First-principles data

ordered NbAs₀.₅P₀.₅ in Imm2, (100) facet, 5.0-Å-thick slab / PW91 (remark: doubtful: it includes the strain energy of another functional's geometry) / surface energy per unit area: 2.4 J/m²
ω-Ti, (11-20) facet, 9.0-Å-thick slab / PBEsol / surface energy per unit area: 2.2 J/m² [lab value: Ti (phase not stated): mean surface energy 1.7 J/m² (high temperature, printed temperature unit doubtful)]